{"formula": "amorphous Hf0.5Zr0.5O2 on amorphous SiO2", "case": "Hf atom (bonded to 6 O at 2.02 to 2.22 Å and 1 H at 2.20 Å; bonded to the added H; 3.4 Å into the amorphous Hf0.5Zr0.5O2 from the interface) at interstitial H (charge -2; spin moment 1 μB; 4.5 Å into the amorphous Hf0.5Zr0.5O2 from the interface) in a stack", "xc": "HSE06", "remark": "one small model of the interface; includes a wider rearrangement of the stack", "q_IAO(Hf) in the ground state [e]": 1.45}
{"formula": "1L MoS2 covered by amorphous HfO2", "case": "Hf atom (bonded to 5 O at 1.95 to 2.31 Å and 1 S at 2.52 Å; 2.3 Å from the defect's centre; 2.2 Å into the amorphous HfO2 from the interface) at an O vacancy (charge 0; 1.1 Å into the amorphous HfO2 from the interface) in a stack", "xc": "HSE06 on HSE06+D3(BJ) geometries", "remark": "one small model of the interface; includes a wider rearrangement of the stack; atoms move off their sites", "q_IAO(Hf) in the ground state [e]": 1.38}
{"formula": "HfO2/SiO2/Si(001)", "case": "Hf atom (bonded to 4 O at 1.99 to 2.30 Å and 1 Hf at 3.37 Å; 1.8 Å from the defect's centre; 4.6 Å into the amorphous HfO2 from the SiO2/HfO2 interface nearest the channel's upper face) at an O vacancy (charge 0; 4.5 Å into the amorphous HfO2 from the SiO2/HfO2 interface nearest the channel's upper face) in a stack", "xc": "HSE06", "remark": "one small model of the interface", "q_IAO(Hf) in the ground state [e]": 1.12}
{"formula": "Hf0.5Zr0.5O2/SiO2/Si(001)", "case": "Hf atom (bonded to 6 O at 2.02 to 2.23 Å; 5.7 Å from the defect's centre; 4.8 Å into the amorphous Hf0.5Zr0.5O2 from the SiO2/Hf0.5Zr0.5O2 interface nearest the channel's upper face) at interstitial H (charge +1; 1.4 Å into the amorphous Hf0.5Zr0.5O2 from the SiO2/Hf0.5Zr0.5O2 interface nearest the channel's lower face) in a stack", "xc": "HSE06", "remark": "one small model of the interface", "q_IAO(Hf) in the ground state [e]": 1.58}
{"formula": "HfO2/SiO2/Si0.75Ge0.25(001) (channel strained to Si)", "case": "Hf atom (bonded to 7 O at 2.07 to 2.30 Å; 4.0 Å into the amorphous HfO2 from the SiO2/HfO2 interface nearest the channel's upper face) in a stack", "xc": "HSE06", "remark": "one small model of the interface; the alloy is an ordered stand-in", "q_IAO(Hf) in the ground state [e]": 1.55}
{"formula": "a-HfO2 on a-InGaZnO4", "case": "Hf atom (bonded to 5 O at 1.98 to 2.17 Å and 1 F at 2.72 Å; bonded to the added F; 0.9 Å into the amorphous HfO2 from the interface) at an O vacancy with added F (charge +1; 0.9 Å into the amorphous InGaZnO4 from the interface) in a stack", "xc": "HSE06", "remark": "one small model of the interface; includes a wider rearrangement of the stack", "q_IAO(Hf) in the ground state [e]": 1.58}